MnCdB4H16 in Cmm2, No. 35; PBEsol; ΔEf 0.00 eV/atom
Ta5Pt3Si8 in Pm, No. 6; PBEsol; ΔEf -0.46 eV/atom
SnZn4SeTe4 in Cm; PBEsol; ΔEf -0.29 eV/atom
SnSi2Ge3 in Cm, Cm order with 50% unlike pairs; r2SCAN (remark: doubtful: it includes the strain energy of another functional's geometry); ΔEf 0.06 eV/atom
Fe2PtNi in Pmmm; PW91 (remark: doubtful: it includes the strain energy of another functional's geometry); ΔEf -0.15 eV/atom
KScNb2O6 in Amm2; PBEsol; ΔEf -2.62 eV/atom
Ba3Zr2HfO9 in P4/mmm; SevenNet-0 (machine-learned potential); ΔEf -3.32 eV/atom
PbSrTi2O6 in P4mm; SevenNet-0 (machine-learned potential); ΔEf -2.76 eV/atom